DFT results

hydroxylated α-cristobalite SiO2(101) (single silanols, 4.9 OH/nm²), Ta atom (in Cl3HOTa; bonded to O and 3 Cl, and to 2 O of the surface) of the adsorbed product of the step O-TaCl4* + H2O → O-TaCl3(OH)* + HCl (earlier: TaCl5 binds at O-H and loses Cl as HCl), coverage 0.61 per nm²
functional: r2SCAN+rVV10
remark: the product may have lower forms
d(Ta–O): 1.92 angstrom
shortest Ta–Cl bond: 2.26 angstrom
distance from Ta to its farthest bonded Cl neighbor: 2.38 angstrom
shortest Ta(adsorbate)–O(surface) bond length: 1.88 angstrom
longest adsorbate–surface Ta–O bond: 2.38 angstrom
height along the surface normal, measured from the adsorbate-free slab's topmost heavy atom: 1.3 angstrom